Ta-Mn-Pd compound TaMnPd₆ (P4/mmm, tetragonal)
functional: PBEsol
μ_orb of the most magnetic element: 0.018 μ_B
Poisson's ratio (Voigt–Reuss–Hill average): 0.302
longitudinal sound velocity vl (polycrystalline): 5.136 km s⁻¹
speed of sound (shear waves, polycrystal): 2.736 km s⁻¹
Debye temperature from elastic wave velocities: 371.7 K

cesium indium phosphide (CsIn₂P) (I4₁/amd, tetragonal)
functional: MACE-MPA-0 (machine-learned potential)
atomic volume: 52.1 Å³/atom

barium iron lead sulfide (Ba₂FePbS₆) (P4/mmm, tetragonal)
functional: SCAN+rVV10
magnetic moment per atom: 0.40 μB/atom

calcium lanthanum indium silicide (Ca₂LaInSi) (I4mm, tetragonal)
functional: M06-SX
theoretical E_gap: 0.00 eV

GeSnS₂Te₂ (P3̄m1, trigonal)
functional: rev-vdW-DF2
DOS within ~0.2 eV of EF: 0.504 states/eV per atom

B2 MnPd, -2.4% biaxial strain in the (001) plane
functional: HSE06
remark: not the ground state; doubtful
E(ε) − E(0): -10.56 meV per atom

magnesium silver zirconium selenide (MgAg₂ZrSe₄) (I4̄, tetragonal), on the lattice of MgAg2TiSe4
functional: HSE06
elastic stiffness coefficient c13: 55.11 GPa
elastic stiffness coefficient c33: 62.69 GPa
elastic stiffness coefficient c44: 9.04 GPa
Poisson's ratio (Voigt–Reuss–Hill average): 0.438
longitudinal sound velocity vl (polycrystalline): 3.670 km s⁻¹
speed of sound (shear waves, polycrystal): 1.220 km s⁻¹

Hf-Pd compound Hf₅Pd₃ (P4/mmm, tetragonal)
functional: PET-OMat-S (machine-learned potential)
lowest zone-center optical phonon frequency (negative if imaginary): 41.43 cm-1

Ti-Co-Pd-Pt compound Ti₈Co₆PdPt (P2/m, monoclinic)
functional: SevenNet-l3i5 (machine-learned potential)
atomic volume: 13.9 Å³/atom

MnFeGe (Pmmn)
functional: optB88-vdW
magnetic moment per atom: 1.59 μB/atom

V-Cr-Mn compound V₂CrMn₃ (R3̄m, rhombohedral), on the lattice of Mo2CrMn3
functional: PBEsol
average nearest-neighbor distance: 2.464 Å
avg. NN distance at the V site (16 neighbors): 2.780 Å

Na2H4InO4Cl (P4/nmm)
functional: LDA
theoretical smallest valence-to-conduction band gap at the same k-point: 3.309 eV

Pd-Zn-Bi compound Pd₅ZnBi (P4/mmm, tetragonal), +1% biaxial strain in the (001) plane
functional: PBEsol
reflectance at 589 nm: 66.04 %
refractive index at 589 nm: 2.477
extinction coefficient at 589 nm: 4.134
refractive index at 193 nm: 1.231
extinction coefficient at 193 nm: 1.615

Ba-Pd-Au-Ga compound BaPdAuGa (R3m, rhombohedral)
functional: r²SCAN+SOC
DOS within ~0.2 eV of EF: 0.501 states/eV per atom

Ca₄Mg₄Si₃Ge (I4mm, tetragonal), +0.5% biaxial strain in the (001) plane
functional: HSE06
εzz (z normal to the (001) plane): -0.327 %

NdSF (P4/nmm, tetragonal)
functional: M08-HX
magnetic moment per atom: 1.00 μB/atom

V-Mo-Ni compound VMoNi₈ (Pmmm, orthorhombic)
functional: SevenNet-l3i5 (machine-learned potential)
atomic volume: 11.4 Å³/atom

Ag2Te2S (C2/m)
functional: PET-OMat-S (machine-learned potential)
remark: without LO-TO splitting
highest optical phonon frequency at Γ: 294 cm-1

V5MnFe4 (P4/mmm)
functional: r²SCAN
remark: doubtful
atomic volume: 12.9 Å³/atom

barium tin telluride (BaSn₂Te₃) (P3̄m1, trigonal), +1.2% uniaxial strain along [0001]
functional: HSE06
atomic volume: 36.0 Å³/atom

strontium calcium magnesium oxide (SrCaMg₄O₆) (C2/m, monoclinic)
functional: rigid-ion Morse (force field)
atomic volume: 12.0 Å³/atom

scandium(III) sulfide (Sc₂S₃) (R3̄m, rhombohedral)
functional: rev-vdW-DF2
median of the optical transition energies: 4.237 eV

Sc₅PSe₄ (I4/m, tetragonal), at 2 GPa
functional: PBEsol
theoretical E_gap: 0.00 eV

SrHgGeSe₄ (Ama2, orthorhombic)
functional: r²SCAN
me*: 0.47 m_0